- Al₂MgO₄ spinel: r2SCAN+D3(BJ) static dielectric constant κ 7.8 [observed: static permittivity 8.4 (spinel, single crystal, 298 K, at 1 MHz)]